Calculated properties

| formula | space group | method | result |
|---|---|---|---|
| CaY2Se3 | Immm, orthorhombic | DFT-r2SCAN | Bader volume averaged over Ca sites 13.4 Å³; Bader volume averaged over Y sites 16.4 Å³; Bader volume averaged over Se sites 33.4 Å³ |
| La2Pd5 | Cccm, orthorhombic | DFT-r2SCAN | Bader volume averaged over La sites 20.8 Å³; Bader volume averaged over Pd sites 19.8 Å³ |
| Ag2PbOsCl8 | P2/m, monoclinic | r²SCAN+rVV10 | Bader volume averaged over Ag sites 19.5 Å³; Bader volume averaged over Pb sites 23.8 Å³; Bader volume averaged over Os sites 13.8 Å³; Bader volume averaged over Cl sites 26.9 Å³ |
| Tl2Cu(SeO4)2·6H2O | P21/c | r²SCAN+U | Bader volume averaged over Tl sites 31.1 Å³; Bader volume averaged over Cu sites 9.3 Å³; Bader volume averaged over H sites 1.7 Å³; Bader volume averaged over Se sites 8.7 Å³; Bader volume averaged over O sites 17.4 Å³ |
| Sc5ZrAg4 | P4/mmm, tetragonal | DFT-r2SCAN | Bader volume averaged over Sc sites 12.7 Å³; Bader volume averaged over Zr sites 32.3 Å³; Bader volume averaged over Ag sites 27.7 Å³ |
| NbW2 | Fmmm | DFT-r2SCAN | Bader volume averaged over Nb sites 14.9 Å³; Bader volume averaged over W sites 17.3 Å³ |
| Rb2Co2O3 | Pnma, orthorhombic | r²SCAN+U | Bader volume averaged over Rb sites 27.5 Å³; Bader volume averaged over Co sites 16.9 Å³; Bader volume averaged over O sites 17.5 Å³ |
| ZrAu6Al2 | P-3m1, trigonal | DFT-r2SCAN | Bader volume averaged over Zr sites 13.6 Å³; Bader volume averaged over Au sites 21.9 Å³; Bader volume averaged over Al sites 7.7 Å³ |
| Y2NiIrAl | Imm2, orthorhombic | DFT-r2SCAN | Bader volume averaged over Y sites 15.7 Å³; Bader volume averaged over Ni sites 21.3 Å³; Bader volume averaged over Ir sites 31.0 Å³; Bader volume averaged over Al sites 13.5 Å³ |
| BaSnTeO6 | P312, trigonal | DFT-r2SCAN | Bader volume averaged over Ba sites 26.2 Å³; Bader volume averaged over Sn sites 10.2 Å³; Bader volume averaged over Te sites 8.7 Å³; Bader volume averaged over O sites 16.3 Å³ |
| (O2)PbF5 | P-1, triclinic | r²SCAN+rVV10 | Bader volume averaged over Pb sites 12.9 Å³; Bader volume averaged over O sites 11.7 Å³; Bader volume averaged over F sites 15.6 Å³ |
| Ba2InBi3 | Pnma | r²SCAN+rVV10 | Bader volume averaged over Ba sites 30.3 Å³; Bader volume averaged over In sites 28.0 Å³; Bader volume averaged over Bi sites 44.2 Å³ |
| K2ZnCr4O14·2H2O | P-1, triclinic | DFT-r2SCAN | Bader volume averaged over K sites 20.3 Å³; Bader volume averaged over Zn sites 8.6 Å³; Bader volume averaged over Cr sites 7.3 Å³; Bader volume averaged over O sites 17.3 Å³; Bader volume averaged over H sites 1.8 Å³ |
| Pu3GeC | P6_3/mmc, hexagonal | DFT-r2SCAN | Bader volume averaged over Pu sites 21.5 Å³; Bader volume averaged over Ge sites 29.6 Å³; Bader volume averaged over C sites 12.2 Å³ |
| In3VO7 | Cmcm, orthorhombic | DFT-r2SCAN | Bader volume averaged over In sites 12.3 Å³; Bader volume averaged over V sites 6.0 Å³; Bader volume averaged over O sites 12.7 Å³ |
| CaPd2Ge | Pnma | DFT-r2SCAN | Bader volume averaged over Ca sites 13.2 Å³; Bader volume averaged over Pd sites 21.7 Å³; Bader volume averaged over Ge sites 17.2 Å³ |
| Nb6PtC4 | Cmcm, orthorhombic | DFT-r2SCAN | Bader volume averaged over Nb sites 12.4 Å³; Bader volume averaged over Pt sites 23.4 Å³; Bader volume averaged over C sites 11.8 Å³ |
| Er3NiAl3Ge2 | P-62m | DFT-r2SCAN | Bader volume averaged over Er sites 16.1 Å³; Bader volume averaged over Ni sites 23.6 Å³; Bader volume averaged over Al sites 13.2 Å³; Bader volume averaged over Ge sites 28.2 Å³ |
| C2O2Cl2 | Pbca, orthorhombic | r²SCAN+rVV10 | Bader volume averaged over C sites 5.8 Å³; Bader volume averaged over O sites 18.3 Å³; Bader volume averaged over Cl sites 27.8 Å³ |
| ordered LaGa2.5Al0.5 | Amm2, orthorhombic | DFT-r2SCAN | Bader volume averaged over La sites 23.5 Å³; Bader volume averaged over Ga sites 21.8 Å³; Bader volume averaged over Al sites 17.7 Å³ |
| LaRuRh2B | P4/mmm, tetragonal | DFT-r2SCAN | Bader volume averaged over La sites 18.0 Å³; Bader volume averaged over Ru sites 17.3 Å³; Bader volume averaged over Rh sites 17.3 Å³; Bader volume averaged over B sites 7.3 Å³ |
| TlMnAsI6 | P312 | r²SCAN+U+rVV10 | Bader volume averaged over Tl sites 32.6 Å³; Bader volume averaged over Mn sites 13.6 Å³; Bader volume averaged over As sites 18.5 Å³; Bader volume averaged over I sites 47.3 Å³ |
| Ac3InO6 | Cmc21 | DFT-r2SCAN | Bader volume averaged over In sites 16.2 Å³; Bader volume averaged over Ac sites 22.2 Å³; Bader volume averaged over O sites 16.4 Å³ |
| YMn6Sn6 | P6/mmm, hexagonal | DFT-r2SCAN | Bader volume averaged over Y sites 16.5 Å³; Bader volume averaged over Mn sites 14.5 Å³; Bader volume averaged over Sn sites 25.4 Å³ |